crystal	symmetry	case	method	remark	net magnetization [Bohr magnetons per atom]
trigonal CaMgRu2O6	No. 149	-	r²SCAN	not the ground state	0.2
trigonal Mn2Fe5Co	No. 156	(11-20) surface, t_film = 4.9 Å	GGA-PBEsol	doubtful: the cells may differ in a second way, such as a distortion that only some of them made, so their differences needn't come from the stated change	1.6
monoclinic Co3Ni2AgAl15	No. 8	-	optB88-vdW	-	0.1
hexagonal GdCd3	No. 194	(10-10) surface, t_film = 11.4 Å	PBEsol+SOC	-	1.8
B19 TiAu martensite	-	(100) surface, t_film = 4.6 Å	AM05	-	0.7
hexagonal PdNi5	No. 189	(10-10) surface, t_film = 15.1 Å	DFT-LDA	-	0.6
monoclinic Fe5Co2Ni5	No. 12	-	GGA-PBEsol	-	1.6
rhombohedral RbCrSe2	No. 166	(11-20) surface, t_film = 7.6 Å	mBEEF	-	0.8
monoclinic Hf3VS4Se4	No. 6	-	TM	-	0.1
trirutile Cr2TeO6	-	(001) surface, t_film = 13.7 Å	HSE03	doubtful: the cell's symmetry or starting geometry may have kept it from a lower structure	0.5
RuCo2Al	Fm-3m	(110) surface, 8.2 Å film	TASK	-	1.2
orthorhombic CsUAgSe3	No. 63	-	DFT-LDA	-	0.3
CaCu3Ge4O12	Im-3	-	r²SCAN	-	0.1
cubic TiRhCoSn	No. 216	(110) surface, t_film = 8.7 Å	DFT-LDA	not the ground state	0.0
spinel MnO2	-	-	GGA-PBEsol	not the ground state	1.0
trigonal SrRuAlO6	No. 149	(11-20) surface, t_film = 10.0 Å	GGA-PBEsol	-	0.1